crystal	system	method	shortest non-bonded adsorbate S to surface S distance [Å]	largest S-F bond length change, adsorbed minus free molecule [Å]
adsorbed SF4 on an unsupported MoS2 monolayer	not dissociated, surface concentration 0.72E14 cm-2	r²SCAN+rVV10	3.21	0.008